DFT results

RbAlF4 in P4/mbm, #127
functional: r²SCAN0
net spin moment: 0.00 μ_B/atom

EuCO3 in Pmmn, #59
functional: r²SCAN+rVV10
computed smallest valence-to-conduction band separation at the same k-point: 1.21 eV

LiCrVF6 in P-31c, #163
functional: r²SCAN+U
largest atom-resolved magnetic moment: 2.48 μ_B
spontaneous magnetization: 0.72 T
energetic preference for ferromagnetism over the lowest-lying alternative ordering: 6 meV per magnetic atom

Ba3Tm4O9 in R32
functional: DFT-PBE
density ρ: 7.67 g cm⁻³

CsYHgSe3 in Cmcm, #63
functional: DFT-HSE06
computed VBM–CBM gap: 2.34 eV
measured: optical gap = 2.54 eV (orthorhombic, single crystal, (001) face)

stannite Cu2ZnGeSe4 in I-42m
functional: DFT-HSE06
net spin moment: 0.00 μ_B/atom

RuP4 in P-1, #2
functional: DFT-r2SCAN
density ρ: 4.76 g cm⁻³
decomposition energy ΔEd (compound minus competing phases): 7 meV/atom
cohesion energy: 4.49 eV atom⁻¹
measured: RuP4 (r (CdP4 type), P21/c): density = 4.86 g/cm³ (298 K, X-ray density)

VSe in P63/mmc, #194
functional: DFT-r2SCAN
density ρ: 5.86 g cm⁻³
decomposition energy ΔEd (compound minus competing phases): -111 meV/atom
cohesion energy: 4.66 eV atom⁻¹